{"compound": "Y3ZnGa3Ge2", "space_group": "P-62m", "system": "(10-10) facet, 6.1-Å-thick slab", "method": "PBEsol", "workfunction [eV]": 3.11}
{"compound": "WPt5", "space_group": "Cmmm", "system": "(0 1 0) facet, 11.7-Å-thick slab", "method": "optB88-vdW", "workfunction [eV]": 4.99}
{"compound": "Ta2Ti3C5", "space_group": "Immm", "system": "(0 1 0) facet, 8.7-Å-thick slab", "method": "PBEsol", "workfunction [eV]": 3.98}
{"compound": "RhSn4", "space_group": "I4_1/acd", "system": "(0 0 1) facet, 11.6-Å-thick slab", "method": "r2SCAN", "workfunction [eV]": 4.44}
{"compound": "ZrRu2Si2", "system": "(100)-oriented film, thickness: approx. 8 Å, indexing: ordered cell", "method": "HSE06", "workfunction [eV]": 4.85}
{"compound": "W2Si", "space_group": "Fddd", "system": "(0 1 0) facet, 4.2-Å-thick slab", "method": "r2SCAN", "workfunction [eV]": 4.22}
{"compound": "Au3Sn2Bi", "space_group": "P2_1/m", "system": "(1 0 0) facet, 14.4-Å-thick slab", "method": "PBEsol", "workfunction [eV]": 4.26}
{"compound": "ScSbTe", "space_group": "Pnma", "system": "(100) surface, 15.0 Å film", "method": "HSEsol", "remark": "doubtful: this k-mesh is coarse for a metal", "workfunction [eV]": 4.91}